crystal, symmetry, theory, result
Nb1 Np1 O4, No. 15, r2SCAN, elongation ratio of the Wulff shape 1.07; Wulff shape flatness 1.267; percentage area of the main crystallographic form in the equilibrium habit 25 %; area-averaged γ of the equilibrium crystal shape (ECS) 0.97 J m-2; formation energy at a particle size of 5 nm -3.171 eV atom⁻¹; ECS sphericity 0.93
As2 Ba1 O8 Zn2, No. 14, "r2SCAN (on a learned potential's structures, which DFT didn't relax again where its forces were small, with any size correction from that potential's own relaxations)", 3D migration barrier of interstitial H 0.754 eV
C2 U1 V1(10-14) surface, No. 166, r2SCAN, specific surface energy 1.37 J m-2
perovskite ThTaN3, -, r2SCAN, D_calc 11.42 g/cm^3; energy relative to competing phases 227 meV atom⁻¹; energy of cohesion 7.14 eV atom⁻¹